Computed values

tetragonal AlPt2Mg [P4/mmm] by r2SCAN -> formation enthalpy -1.03 eV atom⁻¹
monoclinic La2WO10Te2 [C2/c] by r2SCAN+rVV10 -> formation enthalpy -2.50 eV atom⁻¹
orthorhombic Ca5Sb2Te2 [Cmce] by HSE06 -> computed minimum direct energy gap 1.25 eV, computed band-gap energy (incl. SOC) 1.06 eV
monoclinic Mn3Ni2O8 [C2/m] by r2SCAN+U+rVV10 -> density ρ 5.32 g/cm^3, decomposition energy (negative if stable) 37 meV/atom
orthorhombic Ti4SiN2 [Cmcm] by r2SCANh -> magnetic moment per atom 0.00 Bohr magnetons per atom
m-VLaO4 by HSE06 -> computed minimum direct energy gap 5.26 eV
orthorhombic ScCuBaTe3 [Cmcm], (130)-oriented surface by r2SCAN+rVV10 -> ionization potential 4.14 eV
tetragonal AlHf2 [I4/mcm], (201)-oriented surface by PBEsol -> WF 3.89 eV
orthorhombic LaCN2F [Cmcm] by HSE06 -> computed minimum direct energy gap 3.95 eV, computed band-gap energy (incl. SOC) 3.95 eV
TcHg8As7P8 [P1] by r2SCAN+rVV10 -> formation enthalpy 0.10 eV atom⁻¹
Rh3TlPbS2 [R-3m], (0001) surface by r2SCAN+rVV10 -> WF 4.77 eV
Heusler SnMnCo2, point defect F_i by r2SCAN -> ΔV_rel(F_i) 16.5 Å^3, change in total magnetic moment of the cell on adding one F atom 0.98 μB
trigonal BiSrSbO6 [P312] by HSE06 -> computed minimum direct energy gap 3.44 eV, computed band-gap energy (incl. SOC) 3.33 eV
trigonal SrSiTeO6 [P312] by r2SCAN+rVV10 -> bulk modulus B_0 126 GPa
MgBeSn2P4 [I-4], Ag atom occupying a Be lattice site by the study of a defect (r2SCAN, along one configuration coordinate) -> FWHM of the defect emission band at 300 K 0.18 eV
InSb-IV [Cmcm] by r2SCAN+rVV10 -> equilibrium crystal shape (ECS) elongation 1.12, Wulff shape flatness 1.016, percentage area of the main crystallographic form in the equilibrium habit 26 %, weighted surface energy γ̄ (Wulff shape) 0.50 J/m2, energy of formation of a 5 nm nanocrystal 0.053 eV atom⁻¹, particle sphericity from the Wulff construction 0.89
rhombohedral V2Ca2BaO8 [R-3] by r2SCAN -> density ρ 4.19 g/cm^3, decomposition energy (negative if stable) -10 meV/atom, cohesion energy 6.06 eV atom⁻¹
Pd23HgSb12Te12 [R3] by r2SCAN -> mean atomic volume 21.5 Å^3/atom
monoclinic Ga5In3O12 [Cm], (100)-oriented surface by r2SCAN -> surface formation energy 0.61 J/m2
triclinic In8As8BrF47 [P1] by r2SCAN -> mean atomic volume 15.7 Å^3/atom
Pd4Au3Zn [P4/mmm], (110) surface by r2SCAN (remark: on the Pd2AuZn side of (110), with the saddle 0.61 eV below the gas) -> activation barrier E_a for dissociative adsorption of H2S(g) calculated with the r2SCAN functional 0.00 eV
orthorhombic CoHf3 [Cmcm] by r2SCAN -> density ρ 12.93 g/cm^3, decomposition energy (negative if stable) 50 meV/atom, cohesion energy 6.16 eV atom⁻¹, total density of states (TDOS) at E_F 0.97 per eV per atom
tetragonal SnLa2Te [I4_1/amd], (100)-oriented surface by r2SCAN (remark: on (100), next to La and Sn) -> activation barrier E_a for dissociative adsorption of H2(g) calculated with the r2SCAN functional 0.269 eV, E_a(H2* dissociation, r2SCAN) 0.42 eV, DFT-r2SCAN transition-state energy for bond cleavage in H2 0.27 eV, H2 dissociated-state energy with the fragments next to each other (r2SCAN meta-GGA) 0.11 eV
rhombohedral Ga3O7As [R3m] by r2SCAN -> bulk modulus B_0 160 GPa